Compound; Space group; System; Theory; Remark; Result; observed
In₈Se₇S; Pm; -; PBE+D3(BJ); -; "Voigt–Reuss–Hill shear modulus 14.10 GPa; Hill-averaged Young's modulus 36.01 GPa; ν (Hill average) 0.277"; -
GaInTe₂; R3̄m; Cd(In) center, 1/7 substitution; optB88-vdW; -; density of states within about 0.4 eV of the Fermi energy 0.396 states/eV per atom; -
GeSb₂SeTe₃; R3m; -; rev-vdW-DF2; doubtful: the gap is so narrow that the bands may be inverted; hole eff. mass (directional harmonic avg.) 0.098 m₀; -
Ni₃PtCo₂Fe₆; Amm2; -; PET-OMat-S (machine-learned potential); -; bulk modulus K 163 GPa; -
anti-NiAs-type niobium(III) nitride(101̄0); -; 5.1 Å thick; GGA-PBE; -; WF 3.4 eV; NbN (phase not stated): work function 3.92 eV
NbTiO₄(010); Cmmm; 6.8 Å thick; GGA-PBE; -; WF 4.2 eV; -
IrRu₃O₈; P2/m; N(O) center (site 4 of 4), N doping level: 3.12%; LDA; -; density of states within about 0.4 eV of the Fermi energy 0.553 states/eV per atom; -
Ni2Al5; C2/m; -; EAM (force field); doubtful: it relaxed to a cell whose proportions differ from the given one's by over 8%; volume 14 Å³ per atom; -
AuAg; R-3m; -; PET-OMAD-S (machine-learned potential); -; volume 17 Å³ per atom; -
TiHf₂Se₆; C2/m; neutral Ti(Hf) center, vs. pure elements, 27 atoms/cell; SevenNet-0 (machine-learned potential); doubtful: it includes the strain energy of another functional's geometry; defect formation enthalpy ΔH_f 0.6 eV; -
TiMoS2Se2; P3m1; F substituting for S (next to 3 Mo), 1 in 8; rVV10; -; "lattice parameter a 3.350 angstrom; lattice parameter c 12.45 angstrom; average nearest-neighbor distance at the 3-coordinate dopant site 2.298 angstrom; change in cell volume per atom -1.768 %"; -
IrTiSi₂; P2₁/m; -; GGA-PBEsol; -; ΔE_f -0.7 eV atom⁻¹; -
TaYC₂; R3̄m; N(C) center, 1/14 substitution; GGA-PBE; -; density of states within about 0.4 eV of the Fermi energy 0.171 states/eV per atom; -
CdCaCl₄; C2/m; atomically thin sheet, 1-layer-thick film; PBE+D3; -; theoretical energy band gap 4.3 eV; -
Zn2SeTe; R3m; (11-20) surface, 4.2 Å film; LDA; -; conduction band minimum below the vacuum level 3.1 eV; -
CrB-type niobium monoboride(001); -; 6.3 Å thick; GGA-PBE; doubtful: it includes the strain energy of another functional's geometry; γ_surf 3.2 J m-2; -